First-principles data

Q: What does r2SCAN-D4//ωB97X-D3(BJ) give for gas-phase negative ion formation via e⁻ + SnH(SiH3) → Sn(SiH3)⁻ + H (remark: not checked against measurements)?
A: The thermodynamic threshold energy at 0 K is 0.79 eV.

Q: What does r2SCAN+rVV10//rev-vdW-DF2 give for the dissociation of adsorbed AlCl2 into adsorbed AlCl and Cl on W(110) (remark: the same calculation in rev-vdW-DF2 missed its lab check; a pose with a barely broken bond is lower)?
A: The activation energy (Ea) relative to the adsorbed reactant state is 0.05 eV.

Q: What does transition-state theory on optB88-vdW//r2SCAN+rVV10 give for phenylphosphonic acid adsorbed on methylated amorphous SiO2 as a model for SiOCH, with 2.8 Si–CH3 nm⁻² and 1.4 OH nm⁻² (1.45 nm² cell) (remark: not checked against measurements; one patch of a glass that a learned potential made; the slab may have a lower form)?
A: The activation energy of non-dissociative desorption at 250 °C (Arrhenius) is 1.54 eV, the log10 k_des (k_des in s⁻¹) for desorption of the intact molecule at 150 °C is 0.9, the log10 k_des (k_des in s⁻¹) for desorption of the intact molecule at 250 °C is 4.4, the log10 k_des (k_des in s⁻¹) for desorption of the intact molecule at 350 °C is 6.8 and the log10 k_des (k_des in s⁻¹) for desorption of the intact molecule at 450 °C is 8.5.

Task: estimate the HSE06 on r2SCAN geometries result for a Zn atom (bonded to 4 O; 2.57 Å from the defect) at interstitial H (charge +1; as a hydroxyl; nearest metals Ga at 2.3 Å, Zn at 2.6 Å, Zn at 2.8 Å, Ga at 3.3 Å and In at 3.5 Å) in a-InGaZnO4 at a low density of 5.24 g/cm³ (remark: such values missed their lab check; a learned potential made the glass).
Answer: ⁶⁷Zn quadrupolar coupling constant C_Q 13.2 MHz

Q: What does r2SCAN+rVV10 give for a full inhibitor layer of (dimethylamino)trimethylsilane (bound by SiMe3(NMe2) + H* → SiC3H9* + C2H7N) on Cu2O(100) with 5.6 bridging OH per 100 Å² (model for the native oxide on copper) (1.43 nm² cell, 2.8 molecules per nm²) (remark: this method missed its lab check on layers' densities and losses)?
A: The mean reaction energy per molecule is -0.97 eV and the reaction energy for re-adsorption of the most weakly bound molecule is -0.95 eV.

Task: estimate the r2SCAN + T-matrix and Boltzmann transport result for substitutional carbon on the hafnium site (C_Hf) in m-hafnium oxide (charge -4, C relaxed off the site, like an interstitial beside a vacancy, no free-carrier scattering, 1e20 defects/cm³) (remark: this method missed its lab check on dopants that give free carriers; the defect's scattering is probably a little low; the host's anharmonic force constants fit less well than usual).
Answer: average inverse relaxation time for phonon-defect scattering at 1.5 THz (force-constant change ΔK only) 55 ns⁻¹, average inverse relaxation time for phonon-defect scattering at 2 THz (force-constant change ΔK only) 160 ns⁻¹, average inverse relaxation time for phonon-defect scattering at 3 THz (force-constant change ΔK only) 140 ns⁻¹, average inverse relaxation time for phonon-defect scattering at 4 THz (force-constant change ΔK only) 150 ns⁻¹, average inverse relaxation time for phonon-defect scattering at 6 THz (force-constant change ΔK only) 160 ns⁻¹ and average inverse relaxation time for phonon-defect scattering at 8 THz (force-constant change ΔK only) 190 ns⁻¹

Q: What does HSE06-D3(BJ)//r2SCAN+rVV10 give for the reaction PHC(CH3)3* → PH* + H* + CH2C(CH3)2(g) (β-hydride elimination; the group's β H atom goes to a surface Si atom that is three or more bonds from its site) at the two atoms of one dimer (Si-PHC(CH3)3 and Si-H) on otherwise adsorbate-free Si(001)-(2×1) (2.36 nm² cell) (remark: not checked against measurements; the surface rearranged as it relaxed)?
A: The barrier height is 1.99 eV and the reverse barrier from the adsorbed products is 1.54 eV.

Q: What does RPBE on r2SCAN+rVV10 geometries give for lone tantalum atom on a free-standing one-layer 1T-SnS2 membrane with one missing S atom in the top face (remark: the same calculation in r2SCAN+rVV10 missed its lab check; may not be converged)?
A: The −ΔE_ads at the most stable site, relative to the free atom is 8.51 eV, the saddle-point energy for passing through, measured from the free-atom limit is -5.82 eV, the energy change from an adatom on the pristine sheet to the most stable site is -1.93 eV and the energy relative to an adatom on the pristine sheet at the transition state for passing through is 0.76 eV.